amorphous TiSi2O6, one Cl2 molecule, at one cell's bottleneck, in a ring of 1 Ti, 5 Si and 6 O atoms, centred 1.86 Å from the nearest atom of the undisturbed glass, closest contact Cl to O 2.69 Å, at the transition state / r²SCAN+rVV10 (remark: a learned potential made the glass; for the intact gas, which may also react with the glass) / Bader charge of the molecule 0.01 e / bond length in the molecule 1.985 Å / largest displacement of an atom of the glass 1.03 Å / strain energy of the glass 1.18 eV